Computed values

## trigonal Hf6CuAs2 [P31m, #157], neutral Hf_As center, 27-atom simulation cell
PBEsol results
mean density of states in a window of roughly ±0.4 eV centred on EF: 0.765 states/eV per atom

## Pt4Ni3Al2 [C2/m], Pd substituting for Pt (next to 4 Al, 4 Ni and 4 Pt), 1 in 16
PBEsol results
mean density of states in a window of roughly ±0.4 eV centred on EF: 1.007 states/eV per atom

## tetragonal Mg9AgIn2 [P4/mmm, #123], Sn_In center, 1/8 substitution
PBEsol results
mean density of states in a window of roughly ±0.4 eV centred on EF: 0.405 states/eV per atom

## Hf3ZrC4 [P4/mmm]
r2SCAN+SOC results
mean density of states in a window of roughly ±0.4 eV centred on EF: 0.124 states/eV per atom

## hexagonal Mg14CrGa [P-6m2, #187], neutral H_i center, 32-atom simulation cell
r2SCAN results
mean density of states in a window of roughly ±0.4 eV centred on EF: 0.335 states/eV per atom
spin polarization near EF: -7.68 %
net spin magnetic moment per cell: 8.327 μB
largest atomic spin magnetic moment: 4.038 μB

## tetragonal Pd12AuSn3 [P4/mmm, #123], neutral Va_Sn center (site 1 of 2), 32-atom simulation cell
PBEsol results
mean density of states in a window of roughly ±0.4 eV centred on EF: 0.867 states/eV per atom

## rhombohedral BiGaSnTe [R3m, #160], neutral Ga_Bi center, 28-atom simulation cell
HSE06+D3(BJ) results
mean density of states in a window of roughly ±0.4 eV centred on EF: 0.048 states/eV per atom

## rhombohedral Y3In4 [R-3, #148], Cd_In center (8-fold site), 1/16 substitution
PBEsol results
mean density of states in a window of roughly ±0.4 eV centred on EF: 0.633 states/eV per atom

## tetragonal SrRuFeGe2 [I-4m2, #119], neutral Va_Sr center, 25-atom simulation cell
r2SCAN results
mean density of states in a window of roughly ±0.4 eV centred on EF: 0.463 states/eV per atom
spin polarization near EF: -18.19 %
net spin magnetic moment per cell: 12 μB
largest atomic spin magnetic moment: 2.758 μB

## SrPd4Si [Pmma], neutral Sr vacancy, 24-atom cell
HSE06 results
mean density of states in a window of roughly ±0.4 eV centred on EF: 0.288 states/eV per atom

## orthorhombic LaIrAl [Pnma, #62], neutral Va_Al center, 24-atom simulation cell
HSE06 results
mean density of states in a window of roughly ±0.4 eV centred on EF: 0.502 states/eV per atom

## Sc3Sb2S [P-3m1], neutral S vacancy, 24-atom cell
mBEEF results
mean density of states in a window of roughly ±0.4 eV centred on EF: 0.388 states/eV per atom

## cubic IrNi7 [Fm-3m, #225], In_Ir center, 1/4 substitution
SOGGA results
mean density of states in a window of roughly ±0.4 eV centred on EF: 1.499 states/eV per atom
spin polarization near EF: -48.36 %
largest atomic spin magnetic moment: 0.811 μB

## cubic Sc4TeSe3 [Pm-3m, #221]
LDA results
mean density of states in a window of roughly ±0.4 eV centred on EF: 0.715 states/eV per atom

## orthorhombic CaNi2AlGa [F222, #22]
HSE12 results
mean density of states in a window of roughly ±0.4 eV centred on EF: 0.346 states/eV per atom

## tetragonal CaSc2In3 [P4/mmm, #123], La_Ca center, 1/4 substitution
BEEF-vdW results
mean density of states in a window of roughly ±0.4 eV centred on EF: 0.726 states/eV per atom

## CaLaPt4 [F-43m], Ni substituting for Pt, 1 in 16
optB88-vdW results
mean density of states in a window of roughly ±0.4 eV centred on EF: 0.604 states/eV per atom

## monoclinic WTiSiGe3 [C2, #5], neutral Va_Ge center (next to 7 Ge, 2 Si, 2 Ti and 3 W), 36-atom simulation cell
r2SCAN results
mean density of states in a window of roughly ±0.4 eV centred on EF: 0.361 states/eV per atom

## CaPt2AuO6 [C2/m]
r2SCAN-L results
mean density of states in a window of roughly ±0.4 eV centred on EF: 0.272 states/eV per atom

## rhombohedral In5Ga2As2Sb5 [R3m, #160], neutral Va_Sb center (site 2 of 5), 42-atom simulation cell
r2SCAN results
mean density of states in a window of roughly ±0.4 eV centred on EF: 0.205 states/eV per atom

## Nb3V2C2N3 [P3m1], Mo substituting for Nb (site 1 of 3), 1 in 12
PBEsol results
mean density of states in a window of roughly ±0.4 eV centred on EF: 0.490 states/eV per atom

## Pt2GeSi [Pmc21], neutral Pt vacancy (site 1 of 4), 32-atom cell
r2SCAN results
mean density of states in a window of roughly ±0.4 eV centred on EF: 0.252 states/eV per atom

## trigonal Ti2TaB6 [P-31m, #162]
HSE06 results
mean density of states in a window of roughly ±0.4 eV centred on EF: 0.185 states/eV per atom

## orthorhombic Ba2Y2SbAs [Cmcm, #63]
PBEsol results
mean density of states in a window of roughly ±0.4 eV centred on EF: 1.090 states/eV per atom
BaYAs–BaYSb mixing energy (I4/mmm endmembers as reference): 16.05 meV per atom

## Mg4LaCu [P-62m]
r2SCAN results
mean density of states in a window of roughly ±0.4 eV centred on EF: 0.619 states/eV per atom

## tetragonal Hf4Ni3P8 [P-4m2, #115], Te_P center (site 3 of 4), Te doping level: 6.25%
PBEsol results
mean density of states in a window of roughly ±0.4 eV centred on EF: 0.428 states/eV per atom

## RuO2 [Pa-3], W substituting for Ru, 1 in 8
HSE06 results
mean density of states in a window of roughly ±0.4 eV centred on EF: 0.309 states/eV per atom

## CaTi2O4-type FeCr2O4, neutral Va_O center (next to 3 Cr and 2 Fe), 42-atom simulation cell
PBEsol results
mean density of states in a window of roughly ±0.4 eV centred on EF: 0.417 states/eV per atom
spin polarization near EF: -1.24 %
net spin magnetic moment per cell: 0.379 μB
largest atomic spin magnetic moment: 3.389 μB

## SrCoRuGe2 [I-4m2]
r2SCAN+rVV10 results
mean density of states in a window of roughly ±0.4 eV centred on EF: 0.497 states/eV per atom

## cubic Ti3Ga [Pm-3n, #223], Al_Ga center, 1/8 substitution
HSE06 results
mean density of states in a window of roughly ±0.4 eV centred on EF: 0.954 states/eV per atom

## Zr8Ni2AlGa [P422]
N12 results
mean density of states in a window of roughly ±0.4 eV centred on EF: 1.249 states/eV per atom

## rhombohedral Mo4CoGaSe2S6 [R3m, #160]
PBEsol results
mean density of states in a window of roughly ±0.4 eV centred on EF: 0.473 states/eV per atom
spin polarization near EF: -15.96 %
largest atomic spin magnetic moment: 0.724 μB
Mo4CoGaS8–Mo4CoGaSe8 mixing energy (F-43m endmembers as reference): 4.184 meV per atom